| crystal | system | functional | remark | lowest segregation energy, referenced to a substitutional site in bulk W (negative values favour segregation) [eV] |
|---|---|---|---|---|
| F in the W Σ17 (530)[001] symmetric tilt GB (bcc) | one solute atom per 0.88 nm² | RPBE | the same calculation in r2SCAN missed its lab check | -2.79 |